DFT results

Formula, Case, Theory, Remark, Stable charge with the Fermi level at the VBM of Si [e], Stable charge with the Fermi level at the CBM of Si [e]
lanthanum on the silicon site near the Si4O5N2/silicon(001) interface, "1.5 Å into the amorphous Si4O5N2 from interface 2, at a site bonded to 1 N + 3 O", HSE06, one site in one model; shallow levels aren't counted, 0.00, -1
V_O with NH added near the HfO2/Si(001) interface, "0.3 Å into the amorphous HfO2 from interface 1, the upper (001) face of Si against HfO2", r2SCAN, one site in one model; shallow levels aren't counted; the passivant doesn't stay bonded at the defect; includes a wider rearrangement of the stack; its depth differs with its charge, 2, 0.00